Simulation summary

HfZrO4 in Pc, Ta on Hf's site next to a vacancy of O, polar orthorhombic phase, Hf and Zr in alternate (001) planes, charge +1, on the O site with 2 Hf at 2.13 to 2.25 Å and 2 Zr at 2.13 to 2.26 Å, atom: Ta with 6 O at 1.93 to 2.19 Å, part of the defect; HSE06 ΔSCF on r2SCAN geometries (remark: such values missed their lab check, which had only other elements; the frozen core may make Ta's shifts 10 to 20% too large); core-level Ta 4f binding-energy shift (relative to Ta on Hf's site at charge +1): -1.49 eV